DFT results

According to r2SCAN on r2SCAN+rVV10 geometries, a C atom (in C2H6In; bonded to 3 H and In; one of 2 alike) of the adsorbed product of the step O-H* + InMe3 → O-InMe2* + CH4 on OH/H-terminated Ge(100)-(2×1) (one of each per dimer, all OH on the same side of the dimer row) (coverage 0.78 per nm²) (remark: the product may have lower forms) has an atoms-in-molecules (AIM) charge on C in the ground state of -0.32 e, a final-state partial charge on C from Bader analysis, including the charge of the core hole of -1.19 e and a ΔN_Bader of the adsorbate (core-hole state minus ground state, overestimates charge transfer) of 0.13.
According to r2SCAN on r2SCAN+rVV10 geometries, a C atom (bonded to 2 H, C and P) of intact adsorbed BuPO3H2 on bare Mo(110) (coverage 0.65 per nm²) (remark: a charge-transfer final state, so the main line may lie higher) has a final-state partial charge on C from Bader analysis, including the charge of the core hole of -1.40 e and a ΔN_Bader of the adsorbate (core-hole state minus ground state, overestimates charge transfer) of 0.41.
According to r2SCAN on r2SCAN+rVV10 geometries, a C atom (in CH3; bonded to 3 H, and to 3 Co of the surface) of the adsorbed product of the step OMe* → O* + CH3* (earlier: OMe is adsorbed alone) on clean (0001) surface of cobalt (coverage 1.19 per nm²) (remark: the product may have lower forms) has an atoms-in-molecules (AIM) charge on C in the ground state of -0.48 e, a final-state partial charge on C from Bader analysis, including the charge of the core hole of -1.23 e and a ΔN_Bader of the adsorbate (core-hole state minus ground state, overestimates charge transfer) of 0.66.
At the r2SCAN on r2SCAN+rVV10 geometries level, a C atom (in C3H9Si; bonded to 3 H and Si; one of 3 alike) of reacted SiMe3Cl (split into C3H9FSi (with F from the slab, with no bond to the surface) and Cl (on Zn)) on fluorinated wurtzite ZnO(0001), with 5.6 bridging F per nm² (coverage 0.92 per nm²) (remark: the slab has an unscreened polarization field; other products may be lower) shows an atoms-in-molecules (AIM) charge on C in the ground state of -0.78 e, a final-state partial charge on C from Bader analysis, including the charge of the core hole of -1.42 e, a ΔN_Bader of the adsorbate (core-hole state minus ground state, overestimates charge transfer) of 0.12 and a spread of initial-state C 1s binding-energy shifts over like sites (maximum minus minimum) of 0.25 eV.
At the r2SCAN on r2SCAN+rVV10 geometries level, a C atom (in C5HCuF6O2; bonded to O and 2 C; one of 2 alike) of the adsorbed product of the step O-H* + Cu(hfac)2 → O-Cu(hfac)* + Hhfac on α-cristobalite SiO2(101) with 4.9 single silanols per nm² (coverage 0.61 per nm²) (remark: the product may have lower forms) shows an atoms-in-molecules (AIM) charge on C in the ground state of 0.77 e.
At the r2SCAN on r2SCAN+rVV10 geometries level, a C atom (bonded to 3 H and C; one of 2 alike) of intact adsorbed acetylacetone (enol) on clean hexagonal La2O3(0001) (coverage 0.83 per nm²) (remark: at best metastable, as a reacted form is lower) shows an atoms-in-molecules (AIM) charge on C in the ground state of -0.03 e and a spread of initial-state C 1s binding-energy shifts over like sites (maximum minus minimum) of 0.25 eV.
At the r2SCAN on r2SCAN+rVV10 geometries level, a C atom (in C6H18N3Ti; bonded to 3 H and N; one of 6 alike) of the adsorbed product of the step O-H* + Ti(NMe2)4 → O-Ti(NMe2)3* + HNMe2 on OH-covered 4H-SiC (0001) face (one OH per topmost silicon atom) (coverage 1.02 per nm²) (remark: an idealized termination; the product may have lower forms) shows an atoms-in-molecules (AIM) charge on C in the ground state of 0.39 e, a final-state partial charge on C from Bader analysis, including the charge of the core hole of -0.76 e, a ΔN_Bader of the adsorbate (core-hole state minus ground state, overestimates charge transfer) of 0.12 and a spread of initial-state C 1s binding-energy shifts over like sites (maximum minus minimum) of 0.29 eV.
According to r2SCAN on r2SCAN+rVV10 geometries, a C atom (in C4CrO4; bonded to O and Cr, and to Rh of the surface; C-O 1.17 Å, C-Cr 2.02 Å, C-surface Rh 2.03 Å) of reacted Cr(CO)6 (split into C4CrO4 (on Rh) and 2 × CO (on Rh)) on clean (111) surface of rhodium (coverage 1.01 per nm²) (remark: other products may be lower) has an atoms-in-molecules (AIM) charge on C in the ground state of 0.76 e, a final-state partial charge on C from Bader analysis, including the charge of the core hole of 0.12 e and a ΔN_Bader of the adsorbate (core-hole state minus ground state, overestimates charge transfer) of 1.07.
According to r2SCAN on r2SCAN+rVV10 geometries, a C atom (bonded to O and Ni, and to Ni of the surface; one of 2 alike) of intact adsorbed Ni(CO)4 on clean NiSi(010) slab (Miller indices referred to the Pnma cell with b shortest) (coverage 0.89 per nm²) (remark: the thin slab distorts; the surface is metastable, as it has a lower form; partly dissociated, with a bond stretched by over 18%; at best metastable, as a reacted form is lower) has an atoms-in-molecules (AIM) charge on C in the ground state of 0.85 e, a final-state partial charge on C from Bader analysis, including the charge of the core hole of 0.18 e and a ΔN_Bader of the adsorbate (core-hole state minus ground state, overestimates charge transfer) of 1.05.
At the r2SCAN on r2SCAN+rVV10 geometries level, a C atom (bonded to 3 H and C; 2.7 Å above the adsorbate-free surface's top heavy atom) of intact adsorbed GaEt3 on (0001) surface of β-Si3N4 with OH and NH coverages of 6.0 and 6.0 nm⁻² (coverage 0.67 per nm²) (remark: the surface is metastable, as it has a lower form) shows an atoms-in-molecules (AIM) charge on C in the ground state of 0.00 e, a final-state partial charge on C from Bader analysis, including the charge of the core hole of -1.08 e and a ΔN_Bader of the adsorbate (core-hole state minus ground state, overestimates charge transfer) of 0.05.
At the r2SCAN on r2SCAN+rVV10 geometries level, a C atom (bonded to H and 2 C, and to W of the surface; one of 2 alike) of intact adsorbed benzotriazole on bare W(110) (coverage 0.88 per nm²) shows an atoms-in-molecules (AIM) charge on C in the ground state of -0.24 e, a final-state partial charge on C from Bader analysis, including the charge of the core hole of -1.26 e, a ΔN_Bader of the adsorbate (core-hole state minus ground state, overestimates charge transfer) of 0.85 and a spread of initial-state C 1s binding-energy shifts over like sites (maximum minus minimum) of 0.26 eV.
According to r2SCAN on r2SCAN+rVV10 geometries, a C atom (in C6H18N3O3Ti; bonded to 3 H and N; one of 5 alike) of the adsorbed product of the step O-Ti(NMe2)3* + O3 → O-Ti(NMe2)2(NMeCH2-OOOH)* (earlier: Ti(NMe2)4 binds at O-H and loses NMe2 as HNMe2) on surface-hydroxylated anatase TiO2(001) (4.7 OH_t/nm²) (coverage 0.78 per nm²) (remark: the real surface's full reconstruction is left out; the product may have lower forms) has an atoms-in-molecules (AIM) charge on C in the ground state of 0.45 e, a final-state partial charge on C from Bader analysis, including the charge of the core hole of -0.74 e, a ΔN_Bader of the adsorbate (core-hole state minus ground state, overestimates charge transfer) of 0.12 and a spread of initial-state C 1s binding-energy shifts over like sites (maximum minus minimum) of 0.27 eV.
According to r2SCAN on r2SCAN+rVV10 geometries, a C atom (in C2H5O; bonded to 3 H and C) of reacted Si(OEt)4 (split into C6H15O3Si (on Hf and O) and C2H5O (on Hf)) on F-terminated monoclinic HfO2(001) (7.6 bridging F/nm²) (coverage 0.95 per nm²) (remark: one of several forms of this termination; the surface is metastable, as it has a lower form; other products may be lower) has an atoms-in-molecules (AIM) charge on C in the ground state of 0.04 e, a final-state partial charge on C from Bader analysis, including the charge of the core hole of -1.09 e and a ΔN_Bader of the adsorbate (core-hole state minus ground state, overestimates charge transfer) of 0.15.
According to DFT-r2SCAN, C_{i} migration in TaSi2 [P6_222, no. 180] (at the highest saddle for diffusion in three dimensions, C next to 2 Si and 2 Ta) has a q_Bader(C) of -2.04 e and a QTAIM atomic basin volume of C of 11.4 Å3.
At the r2SCAN on r2SCAN+rVV10 geometries level, a C atom (bonded to H, 2 C and Pt) of intact adsorbed Pt(MeCp)Me3 on bare Ru(0001) (coverage 0.99 per nm²) (remark: partly dissociated, with a bond stretched by over 18%; at best metastable, as a reacted form is lower) shows an atoms-in-molecules (AIM) charge on C in the ground state of -0.07 e, a final-state partial charge on C from Bader analysis, including the charge of the core hole of -1.06 e and a ΔN_Bader of the adsorbate (core-hole state minus ground state, overestimates charge transfer) of 0.79.
According to DFT-r2SCAN, C_{i} in Au [Fm-3m, no. 225] (most stable site, C next to 4 Au) has a q_Bader(C) of -0.29 e and a QTAIM atomic basin volume of C of 8.2 Å3.